formula; case; method; remark; relative stacking energy (AbbA BaC set to zero) [meV per unit cell]; vertical distance between the nearest atomic planes of adjacent layers [Å]; electrostatic potential difference (vacuum above minus vacuum below) [mV]
an antiparallel bilayer of CdI2-type ZnBr2 on GaSe in AbbA AcB stacking; sites lettered from the bottom, anions in capitals, strained to a common lattice; r²SCAN+rVV10; not checked against measurements; 58.81; 3.917; 25.8